Calculated properties

Compound  Space group  Functional  Result
(001) GeV₂O₇ surface  P4̄2₁m  r2SCAN  E_vac − E_VBM 8.8 eV
HgIn₂Ge₂Si₃As₄  Cc  r2SCAN  hydrogenic donor binding energy 1.7 meV; orbit radius of a donor electron in the hydrogenic model 231.6 Å; static permittivity εs in the screened Coulomb potential of a point charge 18.2